DFT results

Formula; Symmetry; Case; Theory; Remark; Result
NaLiZrSe3; C2/m; -0.8% biaxial strain in the (001) plane; GGA-PBEsol; -; "strain energy 0.800 meV/atom; mean biaxial stress (tension positive) -0.745 GPa"
zinc-blende InP; F-43m; +1.6% uniaxial strain along [110]; OFR2; -; "strain energy 1.662 meV/atom; σ_uniaxial (tensile > 0) 1.361 GPa"
lead diselenide (PbSe2); Pa-3; +2.4% (111) biaxial strain, out-of-plane dimension fixed; GGA-PBEsol; -; "strain energy 9.018 meV/atom; mean biaxial stress (tension positive) 1.890 GPa"
B1 barium monoxide; -; uniaxial [001] strain of +2.4%, laterally clamped; r²SCAN; -; "strain energy 4.594 meV/atom; σ_uniaxial (tensile > 0) 2.725 GPa"
Mo3AlGa2Sb3; Fmm2; -1.6% (100) biaxial strain; PET-OMAD-S (machine-learned potential); -; "strain energy 10.19 meV/atom; mean biaxial stress (tension positive) -6.402 GPa"
K2CdSiTe4; I-42m; +3.6% shear strain between [110] and [001]; r²SCAN; -; "strain energy 1.217 meV/atom; shearing stress (τ) 0.324 GPa"
ordered Cd0.5Hg0.5Se0.5Te0.5; R3m; +3% (0001) biaxial strain, out-of-plane dimension fixed; Stillinger-Weber (force field); -; "strain energy 18.17 meV/atom; mean biaxial stress (tension positive) 2.988 GPa"
Cs3Au2I; Immm; -2% uniaxial strain along [001]; GGA-PBEsol; -; "strain energy 0.444 meV/atom; σ_uniaxial (tensile > 0) -0.143 GPa"
B3NP2; Imm2; +2.4% [001] uniaxial strain; r²SCAN; -; "strain energy 6.804 meV/atom; σ_uniaxial (tensile > 0) 9.723 GPa"
GaAl2P2Sb; I-4m2; -2.4% [001] uniaxial strain; GGA-PBEsol; -; "strain energy 3.101 meV/atom; σ_uniaxial (tensile > 0) -1.695 GPa"
cubic zinc dioxide; -; +1% (001) biaxial strain; PET-OMat-S (machine-learned potential); -; "strain energy 1.211 meV/atom; mean biaxial stress (tension positive) 1.859 GPa"
Al2GeTe; I-42d; +1.5% shear deformation between [100] and [001]; DFT-LDA; -; "strain energy 0.696 meV/atom; shearing stress (τ) 0.570 GPa"
CaPbHf2O6; Imm2; +3% (100) biaxial strain, out-of-plane dimension fixed; GGA-PBEsol; doubtful: two programs disagree under PBEsol; strain energy 28.03 meV/atom
CuPt-ordered GaP0.5As0.5; R3m; +1% (0001) biaxial strain, out-of-plane dimension fixed; GGA-PBEsol; -; "strain energy 2.060 meV/atom; mean biaxial stress (tension positive) 1.844 GPa"
ordered Si0.5Ge0.5; R-3m; +1.5% (0001) biaxial strain; WC; -; "strain energy 5.587 meV/atom; mean biaxial stress (tension positive) 2.747 GPa"
cooperite (platinum monosulfide); -; -4.5% (100) biaxial strain, out-of-plane dimension fixed; r²SCAN; -; "strain energy 107.5 meV/atom; mean biaxial stress (tension positive) -22.82 GPa"
ordered Ba0.5Sr0.5MoO4; Pm; +0.8% (100) biaxial strain; r²SCAN+SOC; -; "strain energy 0.323 meV/atom; mean biaxial stress (tension positive) 0.397 GPa"
InGa2N3; Imm2; +1% (100) biaxial strain; PET-MAD-S 1.6 (machine-learned potential); -; "strain energy 2.836 meV/atom; mean biaxial stress (tension positive) 3.549 GPa"
CaScCu2Pb2; P-3m1; +0.5% (0001) biaxial strain; DFT-LDA; doubtful; strain energy 0.346 meV/atom
ordered Sc0.5Ga0.5N; R-3m; +2.4% [11-20] uniaxial strain; r²SCAN; -; "strain energy 5.009 meV/atom; σ_uniaxial (tensile > 0) 6.251 GPa"
InAl2PAs2; I-4m2; -3% [110] uniaxial strain; r²SCAN; -; "strain energy 4.805 meV/atom; σ_uniaxial (tensile > 0) -2.067 GPa"
C; Fd-3m; -3% biaxial strain in the (110) plane; LCBOP (force field); -; "strain energy 44.18 meV/atom; mean biaxial stress (tension positive) -45.36 GPa"
tetradymite (Bi2Te2S); R-3m; +1.2% shear strain between [11-20] and [0001]; r²SCAN+rVV10; -; "strain energy 0.231 meV/atom; shearing stress (τ) 0.189 GPa"
SC16 gallium(III) arsenide; -; +2.25% (111) biaxial strain, out-of-plane dimension fixed; GFN1-xTB (tight binding); -; "strain energy 8.296 meV/atom; mean biaxial stress (tension positive) 2.540 GPa"